Simulation summary

the reactant complex of the gas-phase ligand exchange TiCpCl3 + AlH3 → TiHCl3 + AlH2Cp (singlet) was studied in ωB97X-D3(BJ), where its d(Ti–C) for the bond broken by the reaction equals 2.28 Å, its Mayer bond order (MBO) of the Ti–C bond cleaved during the reaction equals 2.30, its d(Al–H) for the bond broken by the reaction equals 1.68 Å, its Mayer bond order (MBO) of the Al–H bond cleaved during the reaction equals 0.45, its d(Ti–H) for the bond formed by the reaction equals 1.81 Å and its Ti-H MBO (bond formed on reaction) equals 0.49.

Within ωB97X-D3(BJ), an intermediate of the gas-phase ligand exchange Ti(CH3)Cl3 + Al(C2H5)3 → Ti(C2H5)Cl3 + Al(C2H5)2(CH3) (singlet, with both the old and the new bonds) is found to have a d(Ti–C) for the bond broken by the reaction of 2.43 Å, a Mayer bond order (MBO) of the Ti–C bond cleaved during the reaction of 0.52, a d(Al–C) for the bond broken by the reaction of 2.04 Å, a Mayer bond order (MBO) of the Al–C bond cleaved during the reaction of 0.61, a d(Ti–C) for the bond formed by the reaction of 2.42 Å and a Ti-C MBO (bond formed on reaction) of 0.53.

the gas-phase ligand exchange TiF4 + In(CH3)3 → Ti(CH3)F3 + In(CH3)2F was studied in ωB97X-D3(BJ), where its length of the new titanium–carbon bond in the first reaction product equals 2.03 Å, its Mayer bond order of the first product's new titanium–carbon bond equals 1.15, its Hirshfeld charge q(Ti) in the first product equals 0.74 e, its r(In–F) for the bond formed in the second product equals 1.98 Å, its BO_Mayer(In–F) of the new bond in product 2 equals 0.78 and its q_Hirshfeld(In) in product 2 equals 0.68 e.

Within ωB97X-D3(BJ), the transition state of the gas-phase protolysis Ti(CH3)2Cp2 + HI → Ti(CH3)Cp2I + CH4 (step 2 of 2 on the singlet surface) is found to have a d(Ti–C) for the bond broken by the reaction of 2.75 Å, a Mayer bond order (MBO) of the Ti–C bond cleaved during the reaction of 0.32, a d(H–I) for the bond broken by the reaction of 2.64 Å, a Mayer bond order (MBO) of the H–I bond cleaved during the reaction of 0.12, a d(Ti–I) for the bond formed by the reaction of 3.73 Å and a Ti-I MBO (bond formed on reaction) of 0.38.